Calculated properties

aqueous cleavage of the Si-H bond of Si(AsH2)(SiH3)(OH)-H (a cluster model of silicon with arsenic) by OH⁻, 3 further explicit waters, etchant at 1 mol/L, associative path; r²SCAN-D4/SMD//B3LYP-D4 (remark: this method missed its lab check); maximum Gibbs energy rise from the reactants or any minimum to a later transition state at 25 °C: 56.2 kJ/mol; per-bond log10 TST rate (rate in s⁻¹) for 1 M etchant at T = 25 °C: 2.9
aqueous cleavage of the Si-C bond of Si(OH)3-CH=CH2 (a cluster model of a low-k film, as made or after a plasma) by OH⁻, 3 further explicit waters, etchant at 1 mol/L, associative path; PBE0-D3(BJ)/SMD//B3LYP-D4 (remark: this method missed its lab check; B3LYP-D4 and ωB97M-V disagree, so the saddle may be misplaced); maximum Gibbs energy rise from the reactants or any minimum to a later transition state at 25 °C: 114.7 kJ/mol; per-bond log10 TST rate (rate in s⁻¹) for 1 M etchant at T = 25 °C: -7.3
reaction Si(OH)<sub>3</sub>-SiH<sub>3</sub> + OH⁻ (Si-Si cleavage, aqueous, Si cluster model), 6 further explicit waters, etchant at 1 mol/L, associative path; PBE0-D3(BJ)/SMD//B3LYP-D4 (remark: this method missed its lab check); maximum Gibbs energy rise from the reactants or any minimum to a later transition state at 25 °C: 60.4 kJ/mol; per-bond log10 TST rate (rate in s⁻¹) for 1 M etchant at T = 25 °C: 2.2
H<sub>3</sub>PO<sub>4</sub>-mediated In–N bond scission in the InN model cluster InCl<sub>2</sub>(H<sub>2</sub>O)-NH<sub>2</sub> in water, 3 further explicit waters, etchant at 1 mol/L, a path on which the metal first binds the new group; r²SCAN-D4/SMD//B3LYP-D4 (remark: this method missed its lab check; the metal has fewer neighbors than in many solids, so may react far more easily than its film; the metal may hold too few waters; ωB97M-V's barriers on metals are below measured ones); maximum Gibbs energy rise from the reactants or any minimum to a later transition state at 25 °C: 65.9 kJ/mol; per-bond log10 TST rate (rate in s⁻¹) for 1 M etchant at T = 25 °C: 1.3